| Formula | Case | Method | Remark | Energy of the initial state relative to the neutral dangling bond alone, H2 in the gas and a hole at the valence edge of Si0.25Ge0.75 [eV] | Energy of the transition state relative to the neutral dangling bond alone, H2 in the gas and a hole at the valence edge of Si0.25Ge0.75 [eV] | Energy of the final state relative to the neutral dangling bond alone, H2 in the gas and a hole at the valence edge of Si0.25Ge0.75 [eV] |
|---|---|---|---|---|---|---|
| Ge dangling bond (back-bonds to two Ge and one Si) near the interface of SiO2 on strain-relaxed Si0.25Ge0.75(001) | 0.5 Å into the Si0.25Ge0.75 from interface 2, total charge +1, reaction: Ge-H + H in a bond of the channel → bare Ge + H2 | HISS | one path at one site in one model; the same calculation in HSE06 missed its lab check | -0.46 | 1.21 | 0.34 |